DFT results

ordered YIn$_{0.2}$Al$_{0.8}$ (P4/mmm) by MS0 => near-Fermi-level density of states (DOS, window half-width ≈ 0.4 eV) 0.401 states/eV per atom
LaMnNP (P4/nmm), Ba replacing La (BaLa), 1 of 8 replaced by r2SCAN meta-GGA => near-Fermi-level density of states (DOS, window half-width ≈ 0.4 eV) 0.189 states/eV per atom, spin polarisation in the vicinity of the Fermi level 14.28 %, net spin magnetisation per cell 14.6 μB, max. atomic spin moment m$_s$ 2.038 μB